{"formula": "clean Ru(0001) surface", "case": "full inhibitor layer of 3-hexyne (bound by hexyne → C6H9* + ½ H2), 3.2 molecules per nm² in a 1.57 nm² surface cell", "xc": "r²SCAN+rVV10", "mean length of the C-Ru bonds to the surface [Å]": 2.18, "mean Bader charge of a molecule's largest adsorbed fragment [e]": -0.70, "change in the cell's dipole moment from the uninhibited surface (positive if its positive end points outward) [e Å]": 1.50}